DFT results

monolayer ZrS2 on Ta(111) by r2SCAN+rVV10 (remark: the sheet didn't stay whole) -> work of separation without relaxation 3.231 J m-2, vertical distance between the monolayer and the surface 1.352 Å, WF of the contact 3.849 eV, change in vacuum level upon adsorption of the 2D material 1.422 eV
CuS2(110) (Pa-3) on a MoS2(0001) (R3m) substrate by r2SCAN+rVV10 with HSE06 band edges (remark: this method failed a lab check: a barrier's change between two metals on one substrate) -> E_c − E_F at the interface 1.11 eV, E_F − E_v at the interface 0.30 eV
Al(001) coating on B-ended MgB2(10−14) by r2SCAN+rVV10 -> work of interfacial separation per unit area 1.88 J m-2, work of adhesion (limited to the metal's work of cohesion) 1.88 J m-2, equilibrium contact angle 55 degrees, interface distance d_int 1.10 Å
LaTe/Cd2SeTe(001) stack by r2SCAN with HSE06 band edges (remark: this method failed its lab check) -> E_c − E_F at the interface -0.33 eV, E_F − E_v at the interface 1.42 eV